1. amorphous HfF4, reaction Hf* + 4 F* + Sn(acac)2(g) → Hf vacancy + HfF3(acac)(g) + SnF(acac)(g) at a top Hf atom (originally bonded to 6 F), 1.39 nm² cell: HSE06-D3(BJ)//r2SCAN+rVV10 (remark: r2SCAN+rVV10 missed its lab check on which materials etch; one site of one small amorphous model) ΔE_overall per atom removed 2.20 eV
2. bare wz-ZnO(10-10), reaction Zn* + 2 CH3SH(g) → Zn vacancy holding 2 H + Zn(SCH3)2(g) at a top Zn atom (originally bonded to 3 O), in-plane supercell area: 1.34 nm2: HSE06-D3(BJ)//r2SCAN+rVV10 (remark: r2SCAN+rVV10 missed its lab check on which materials etch) ΔE_overall per atom removed -0.26 eV
3. bulk LaCl3 [P63/m], etch reaction LaCl3(s) + 2 pyridine(g) → LaCl3(py)2(g) (py = pyridine): RPBE//r2SCAN+rVV10 (remark: only r2SCAN+rVV10 has a lab check's verdict) ΔE_overall per atom removed -0.22 eV
4. alpha-AlF3 (01-12) slab with one surplus AlF3 formula unit on the surface, reaction Al* + 3 F* + 3 CH3SH(g) → Al(SCH3)3(g) + 3 HF(g) at the added Al atom (originally bonded to 5 F), in-plane supercell area: 1.92 nm2: ωB97M-V//r2SCAN+rVV10 (remark: r2SCAN+rVV10 missed its lab check on which materials etch) ΔE_overall per atom removed 5.61 eV
5. (001) facet of SnF4, reaction Sn* + 4 F* + CH3OH(g) → Sn vacancy + SnF3(OCH3)(g) + HF(g) at a top Sn atom (originally bonded to 6 F), in-plane supercell area: 1.65 nm2: ωB97M-V//r2SCAN+rVV10 (remark: r2SCAN+rVV10 missed its lab check on which materials etch) ΔE_overall per atom removed 4.51 eV
6. fluorinated (111) surface of cubic bixbyite In2O3, 3.4 F atoms/nm², reaction In* + 3 F* + 3 Zn(C2H5)2(g) → In vacancy + In(C2H5)3(g) + 3 ZnF(C2H5)(g) at a top In atom (originally bonded to 3 O and 3 F), in-plane supercell area: 1.78 nm2: RPBE//r2SCAN+rVV10 (remark: r2SCAN+rVV10 missed its lab check on which materials etch) ΔE_overall per atom removed 2.98 eV
7. pristine β-Ga2O3(010), reaction Ga* + 3 HCl(g) + 2 pyridine(g) → Ga vacancy holding 3 H + GaCl3(py)2(g) (py = pyridine) at a top Ga atom (originally bonded to 3 O), in-plane supercell area: 1.37 nm2: ωB97M-V//r2SCAN+rVV10 (remark: not checked against measurements; the surface is metastable, as it has a lower form) ΔE_overall per atom removed -5.99 eV
8. NiCl2(10-14) with one added NiCl2 unit, reaction Ni* + 2 Cl* + 2 Hhfac(g) → Ni(hfac)2(g) + 2 HCl(g) at the added Ni atom (originally bonded to 4 Cl), in-plane supercell area: 1.44 nm2: RPBE//r2SCAN+rVV10 (remark: r2SCAN+rVV10 missed its lab check on which materials etch; a structure isn't fully relaxed; another spin state is close in energy; its electronic state is in doubt) ΔE_overall per atom removed -0.25 eV
9. F-terminated m-HfO2(-111) (18.3 F nm⁻²), reaction Hf* + 4 F* + C2H6(g) → Hf vacancy + HfF3(C2H5)(g) + HF(g) at a top Hf atom (originally bonded to already come out onto the surface, 6.3 Å from its site, and has 6 F), on a reconstructed surface, cell area 1.31 nm²: rev-vdW-DF2//r2SCAN+rVV10 (remark: r2SCAN+rVV10 missed its lab check on which materials etch; the surface has many rebuilt forms, and lower ones may exist; the surface is metastable, as it has a lower form) ΔE_overall per atom removed 4.52 eV
10. six-coordinated surface site of GaF3(01-12), reaction Ga* + 3 F* + 2 Al(CH3)3(g) → Ga vacancy + GaF(CH3)2(g) + 2 AlF(CH3)2(g) at a top Ga atom (originally bonded to 6 F), in-plane supercell area: 2.01 nm2: rev-vdW-DF2//r2SCAN+rVV10 (remark: r2SCAN+rVV10 missed its lab check on which materials etch) ΔE_overall per atom removed 0.90 eV
11. CoCl2(10-14) with one added CoCl2 unit, reaction Co* + 2 Cl* + 2 pyridine(g) → CoCl2(py)2(g) (py = pyridine) at the added Co atom (originally bonded to 4 Cl), in-plane supercell area: 1.49 nm2: rev-vdW-DF2//r2SCAN+rVV10 (remark: not checked against measurements) ΔE_overall per atom removed -1.19 eV
12. F-terminated m-HfO2(-111) (18.3 F nm⁻²), reaction Hf* + 4 F* + 2 Sn(acac)2(g) → Hf vacancy + HfF2(acac)2(g) + 2 SnF(acac)(g) at a top Hf atom (originally bonded to already come out onto the surface, 6.3 Å from its site, and has 6 F), on a reconstructed surface, cell area 1.31 nm²: rev-vdW-DF2//r2SCAN+rVV10 (remark: r2SCAN+rVV10 missed its lab check on which materials etch; the surface has many rebuilt forms, and lower ones may exist; the surface is metastable, as it has a lower form) ΔE_overall per atom removed 1.37 eV